DFT results

B2GP-PLYP-D3(BJ)//ωB97X-D3(BJ) predicts that the gas-phase ion-pair formation e⁻ + GeH3(NEtMe) → GeH2(NEtMe)⁺ + H⁻ + e⁻ (remark: not checked against measurements) has a thermochemical threshold energy at 0 K of 9.06 eV.